Cd3S2Cl2 (R-3m, No. 166) by HSE06 → calculated E_gap 2.29 eV
Tl2Ti2O7 (Fd-3m, No. 227) by HSE06 → formation enthalpy -1.92 eV/atom
Li3Sb(OH)6Cl2 (C2, No. 5) by HSE06 → calculated E_gap 5.83 eV
CuBeGaSe3 (P21, No. 4), (10-2) surface by r2SCAN+rVV10 → surface energy per unit area 0.54 J m-2